We ran r2SCAN+rVV10 on the etch step (*N)SiF3 + HF(g) → *NH + SiF4(g) (HF breaking the last Si-N back bond; once the site has reacted with 2 HF) on Si3N4 (amorphous, surface F: 4.3 nm⁻², surface NH: 4.3 nm⁻²) (at the Si that starts bonded to F at 1.57, F at 1.58, F at 1.58 and N at 1.67 Å, whose 1.67 Å bond breaks, 1.16 nm² cell) (remark: its edge-sharing tetrahedra may be unusually reactive; one patch of a glass that a learned potential made; one site of one small amorphous model; the surface is metastable, as it has a lower form) and found that its final-state length of the newly formed N–H bond is 1.01 Å.